Computed values

PBEsol on HSE06 geometries run on alpha-quartz GeO2, fluorine–aluminum defect pair (F_{O}–Al_{Ge}), charge -1, spin 1/2, about C1 symmetry, nucleus: Ge with 3 O at 1.79 Å, with the most spin (remark: this charge is never the stable one; the isotropic part lacks core polarization) finished: isotropic component of the germanium-73 hyperfine tensor = -728 MHz, ⁷³Ge anisotropic hf coupling A_aniso (A∥ = A_iso + 2A_aniso) = -12.8 MHz
PBEsol on HSE06 geometries run on diamond-cubic Ge in Fd-3m, titanium interstitial, at the measured lattice, charge +1, spin 3/2, about Td symmetry, nucleus: Ge with 4 Ge at 2.45 Å, 6.33 Å from the atom with the most spin, mean of 24 alike (remark: the isotropic part lacks core polarization) finished: isotropic component of the germanium-73 hyperfine tensor = -1.37 MHz, ⁷³Ge anisotropic hf coupling A_aniso (A∥ = A_iso + 2A_aniso) = -0.06 MHz
HSE06 run on zinc-blende Si0.5Ge0.5, silver replacing silicon, an ordered alloy, charge 0, spin 1/2, about Cs symmetry, nucleus: Ge with 3 Si at 2.36 to 2.38 Å and 1 Ag at 2.47 Å, 4.09 Å from the atom with the most spin (remark: not the lowest state that a search found; not HSE06's ground state; may be spin-contaminated; sensitive to the k-mesh; rough, as it's sensitive to the k-mesh; the isotropic part lacks core polarization) finished: isotropic component of the germanium-73 hyperfine tensor = -36.7 MHz, ⁷³Ge anisotropic hf coupling A_aniso (A∥ = A_iso + 2A_aniso) = -8.12 MHz